Relaxed structures from a DFT study of the reaction Ir(acac)(CO)2* → Ir(acac)(CO)* + CO* on Ir(111) precovered with 11.2 Al per nm²

They can include metastable forms and reference structures, such as a clean host or a free molecule. Learned potentials proposed many of the starting structures, and made any amorphous part.

A slab (Al18Ir150), relaxed in rev-vdW-DF2 with the first 100 atoms held:
168
Lattice="13.643 0 0 -6.8215 11.8152 0 0 0 30" pbc="T T F"
Ir 1.364 0.788 6
Ir 4.093 0.788 6
Ir 6.821 0.788 6
Ir 9.55 0.788 6
Ir 12.279 0.788 6
Ir 0 3.151 6
Ir 2.729 3.151 6
Ir 5.457 3.151 6
Ir 8.186 3.151 6
Ir 10.914 3.151 6
Ir -1.364 5.514 6
Ir 1.364 5.514 6
Ir 4.093 5.514 6
Ir 6.822 5.514 6
Ir 9.55 5.514 6
Ir -2.729 7.877 6
Ir 0 7.877 6
Ir 2.729 7.877 6
Ir 5.457 7.877 6
Ir 8.186 7.877 6
Ir -4.093 10.24 6
Ir -1.364 10.24 6
Ir 1.364 10.24 6
Ir 4.093 10.24 6
Ir 6.822 10.24 6
Ir 0 0 8.228
Ir 2.729 0 8.228
Ir 5.457 0 8.228
Ir 8.186 0 8.228
Ir 10.914 0 8.228
Ir -1.364 2.363 8.228
Ir 1.364 2.363 8.228
Ir 4.093 2.363 8.228
Ir 6.822 2.363 8.228
Ir 9.55 2.363 8.228
Ir -2.729 4.726 8.228
Ir 0 4.726 8.228
Ir 2.729 4.726 8.228
Ir 5.457 4.726 8.228
Ir 8.186 4.726 8.228
Ir -4.093 7.089 8.228
Ir -1.364 7.089 8.228
Ir 1.364 7.089 8.228
Ir 4.093 7.089 8.228
Ir 6.821 7.089 8.228
Ir -5.457 9.452 8.228
Ir -2.729 9.452 8.228
Ir 0 9.452 8.228
Ir 2.729 9.452 8.228
Ir 5.457 9.452 8.228
Ir 0 1.575 10.456
Ir 2.729 1.575 10.456
Ir 5.457 1.575 10.456
Ir 8.186 1.575 10.456
Ir 10.914 1.575 10.456
Ir -1.364 3.938 10.456
Ir 1.364 3.938 10.456
Ir 4.093 3.938 10.456
Ir 6.822 3.938 10.456
Ir 9.55 3.938 10.456
Ir -2.729 6.301 10.456
Ir 0 6.301 10.456
Ir 2.729 6.301 10.456
Ir 5.457 6.301 10.456
Ir 8.186 6.301 10.456
Ir -4.093 8.665 10.456
Ir -1.364 8.665 10.456
Ir 1.364 8.665 10.456
Ir 4.093 8.665 10.456
Ir 6.821 8.665 10.456
Ir -5.457 11.027 10.456
Ir -2.729 11.027 10.456
Ir 0 11.027 10.456
Ir 2.729 11.027 10.456
Ir 5.457 11.027 10.456
Ir 1.364 0.788 12.684
Ir 4.093 0.788 12.684
Ir 6.821 0.788 12.684
Ir 9.55 0.788 12.684
Ir 12.279 0.788 12.684
Ir 0 3.151 12.684
Ir 2.729 3.151 12.684
Ir 5.457 3.151 12.684
Ir 8.186 3.151 12.684
Ir 10.914 3.151 12.684
Ir -1.364 5.514 12.684
Ir 1.364 5.514 12.684
Ir 4.093 5.514 12.684
Ir 6.822 5.514 12.684
Ir 9.55 5.514 12.684
Ir -2.729 7.877 12.684
Ir 0 7.877 12.684
Ir 2.729 7.877 12.684
Ir 5.457 7.877 12.684
Ir 8.186 7.877 12.684
Ir -4.093 10.24 12.684
Ir -1.364 10.24 12.684
Ir 1.364 10.24 12.684
Ir 4.093 10.24 12.684
Ir 6.822 10.24 12.684
Ir 0.011 0.004 14.89
Ir 2.728 0.001 14.898
Ir 5.459 0 14.907
Ir -1.363 2.358 14.883
Ir 1.366 2.36 14.901
Ir 4.099 2.361 14.912
Ir 6.819 2.367 14.889
Ir 9.556 2.355 14.905
Ir -2.724 4.719 14.916
Ir 0.004 4.725 14.875
Ir 2.733 4.726 14.911
Ir 5.456 4.724 14.894
Ir 8.19 4.727 14.875
Ir -4.094 7.091 14.913
Ir -1.36 7.088 14.887
Ir 1.375 7.093 14.898
Ir 4.092 7.08 14.897
Ir 6.821 7.1 14.894
Ir 2.727 9.445 14.897
Ir 8.175 9.448 14.891
Ir -2.724 9.45 14.876
Ir 0.01 9.456 14.897
Ir 5.457 9.452 14.898
Ir 1.364 11.81 14.896
Ir 4.088 11.809 14.914
Ir -0.033 1.577 17.145
Ir 8.198 1.566 17.117
Ir -1.354 3.929 17.15
Ir 1.342 3.944 17.127
Ir 9.545 3.949 17.141
Ir 6.851 3.957 17.128
Ir -0.009 6.288 17.09
Ir 5.481 6.317 17.125
Ir 8.183 6.299 17.139
Ir -4.093 8.676 17.139
Ir -1.38 8.664 17.104
Ir 4.093 8.685 17.122
Ir 6.827 8.662 17.149
Ir -5.47 11.002 17.142
Ir -2.74 11.005 17.122
Ir 5.456 11.019 17.13
Ir 2.72 1.57 17.163
Ir 5.477 1.571 17.191
Ir 10.911 1.59 17.157
Ir 4.099 3.945 17.179
Ir -2.713 6.312 17.204
Ir 2.724 6.318 17.23
Ir 1.361 8.674 17.168
Ir 0.011 11.022 17.16
Ir 2.73 11.023 17.188
Al 8.123 7.933 19.148
Al 6.731 11.735 19.148
Al 9.47 0.779 19.189
Al 4.101 2.342 19.208
Al 1.209 2.4 19.158
Al 7.063 2.446 19.168
Al 10.939 3.135 19.182
Al 2.664 4.712 19.209
Al 5.636 4.832 19.173
Al -1.197 5.488 19.178
Al 9.443 5.474 19.182
Al 1.214 7.07 19.187
Al 4.333 7.278 19.179
Al -2.685 8.064 19.171
Al -0.046 9.427 19.172
Al 4.2 10.184 19.182
Al -4.125 11.647 19.159
Al -1.382 11.731 19.192
